DFT results

amorphous In-Ga-Zn oxide (In:Ga:Zn = 1:4:1), O atom (bonded to 2 Ga and 2 Zn; 3.01 Å from the defect) at an O vacancy (charge 0; the missing O was bonded to 3 Ga; nearest metals Ga at 1.5 Å, Ga at 1.7 Å, Ga at 2.3 Å, Ga at 3.1 Å and Zn at 3.1 Å)
functional: DFT-r2SCAN
remark: such values missed their lab check; a learned potential made the glass
nuclear quadrupole coupling constant C_Q of ¹⁷O: -3.19 MHz
quadrupolar asymmetry: 0.82

amorphous In-Ga oxide (In:Ga = 3:1), O atom (bonded to 4 In; 3.99 Å from the defect) at an O vacancy holding two H (charge 0; as two H on metals; the missing O was bonded to 1 In and 2 Ga; nearest metals Ga at 1.9 Å, Ga at 2.0 Å, In at 2.3 Å, In at 3.2 Å and Ga at 3.2 Å)
functional: HSE06 on r²SCAN geometries
remark: such values missed their lab check; a learned potential made the glass
nuclear quadrupole coupling constant C_Q of ¹⁷O: 1.90 MHz

amorphous Ga2O3, O atom (bonded to 4 Ga; 3.46 Å from the defect) at interstitial H (charge -1; as H on metal; nearest metals Ga at 1.6 Å, Ga at 2.5 Å, Ga at 2.6 Å, Ga at 2.8 Å and Ga at 3.7 Å)
functional: LAK on r²SCAN geometries
remark: such values missed their lab check; a learned potential made the glass; usually not the lowest form at this charge; includes a lasting rearrangement of the glass
nuclear quadrupole coupling constant C_Q of ¹⁷O: 2.66 MHz

a-InGaZnO₄ at a low density of 5.53 g/cm³, O atom (bonded to 1 In, 1 Ga and 2 Zn; 2.94 Å from the defect) at interstitial H (charge +1; as a hydroxyl; nearest metals Zn at 2.5 Å, Zn at 2.5 Å, In at 2.8 Å, Zn at 3.4 Å and In at 3.5 Å)
functional: HSE06 on r²SCAN geometries
remark: such values missed their lab check; a learned potential made the glass
nuclear quadrupole coupling constant C_Q of ¹⁷O: -2.78 MHz

a-In–Ga–Zn–O with cation ratio In:Ga:Zn = 10:1:1, O atom (bonded to 4 In; 3.49 Å from the defect) at interstitial H (charge -1; as a hydroxyl; nearest metals In at 2.4 Å, In at 2.5 Å, In at 2.6 Å, In at 2.7 Å and In at 2.9 Å)
functional: HSE06 on r²SCAN geometries
remark: such values missed their lab check; a learned potential made the glass; the structure isn't a minimum in HSE06; it may ionize in a larger cell; metals trap two of the electrons, and in HSE06 such forms are almost never as stable as charge +1; includes a lasting rearrangement of the glass
nuclear quadrupole coupling constant C_Q of ¹⁷O: 2.31 MHz

amorphous In-Ga oxide (In:Ga = 2:1), O atom (bonded to 2 In and 1 Ga; 1.62 Å from the defect) at interstitial H (charge -1; as a hydroxyl; nearest metals In at 2.4 Å, In at 2.6 Å, In at 2.7 Å, In at 2.8 Å and Ga at 3.1 Å)
functional: LAK on r²SCAN geometries
remark: such values missed their lab check; a learned potential made the glass; metals trap two of the electrons, and in HSE06 such forms are almost never as stable as charge +1
nuclear quadrupole coupling constant C_Q of ¹⁷O: -2.78 MHz

a-In–Ga–Zn–O with cation ratio In:Ga:Zn = 1:1:2, O atom (bonded to 1 In, 1 Ga and 1 Zn; 2.83 Å from the defect) at interstitial H (charge -1; as a hydroxyl; nearest metals Ga at 2.5 Å, Zn at 2.8 Å, In at 2.9 Å, Ga at 3.0 Å and Zn at 3.3 Å)
functional: LAK on r²SCAN geometries
remark: such values missed their lab check; a learned potential made the glass; metals trap two of the electrons, and in HSE06 such forms are almost never as stable as charge +1; includes a lasting rearrangement of the glass
nuclear quadrupole coupling constant C_Q of ¹⁷O: 4.56 MHz

a-In–Ga–Zn–O with cation ratio In:Ga:Zn = 3:1:2, O atom (bonded to 3 In and 1 Zn; 2.92 Å from the defect) at an O vacancy holding two H (charge 0; as two H on metals; the missing O was bonded to 2 In and 1 Ga; nearest metals In at 1.8 Å, Ga at 2.1 Å, In at 2.4 Å, Ga at 3.1 Å and Zn at 3.4 Å)
functional: DFT-r2SCAN
remark: such values missed their lab check; a learned potential made the glass; includes a lasting rearrangement of the glass
nuclear quadrupole coupling constant C_Q of ¹⁷O: 3.14 MHz
quadrupolar asymmetry: 0.69